Calculated properties

| formula | system | method | result |
|---|---|---|---|
| ordered W$_{0.5}$Mo$_{0.5}$STe | vanadium at the molybdenum position in a sheet, +2.4% in-plane biaxial strain, 25% V doping | PBEsol | thickness between the outermost atoms 3.628 Å; doped-site bond distance d$_{avg}$, averaged over the 6 nearest neighbours 2.489 Å; ΔA$_{atom}$/A$_{atom}$ 0.000 % |
| ordered GaTe$_{0.5}$Se$_{0.5}$ | point defect V$_{\mathrm{Ga}}$[0] (next to 1 Ga and 3 Se) in a sheet, 36-atom simulation cell | PBEsol | thickness between the outermost atoms 5.089 Å; average outward movement of the atoms coordinating the defect site -0.635 Å; max. displacement of host atoms 1.745 Å |
| MoS2 | neutral S-on-Mo antisite in a sheet, 36-atom cell | PBE | thickness between the outermost atoms 3.149 Å; average outward movement of the atoms coordinating the defect site 0.067 Å; max. displacement of host atoms 0.102 Å |
| GeI2 | neutral Ge vacancy in a sheet, 36-atom cell | PBE | thickness between the outermost atoms 3.501 Å; average outward movement of the atoms coordinating the defect site 0.061 Å; max. displacement of host atoms 0.112 Å |
| GeSb2Te4 | neutral Te vacancy (next to 6 Sb) in a sheet, 28-atom cell | PBE | thickness between the outermost atoms 11.22 Å; average outward movement of the atoms coordinating the defect site -0.124 Å; max. displacement of host atoms 0.547 Å |
| platinum(IV) selenide | point defect Pt$_{\mathrm{Se}}$[0] in a sheet, 36-atom simulation cell | PBE | thickness between the outermost atoms 2.692 Å; average outward movement of the atoms coordinating the defect site 0.007 Å; max. displacement of host atoms 0.030 Å |
| GeTe | Ga substituting for Ge in a sheet, 25% Ga | PBEsol | thickness between the outermost atoms 3.184 Å; doped-site bond distance d$_{avg}$, averaged over the 5 nearest neighbours 2.908 Å; ΔA$_{atom}$/A$_{atom}$ -3.299 % |
| ZrSnS2Se2 | neutral S-on-Se antisite in a sheet, 36-atom cell | PBE | thickness between the outermost atoms 3.294 Å; average outward movement of the atoms coordinating the defect site -0.030 Å; max. displacement of host atoms 0.181 Å |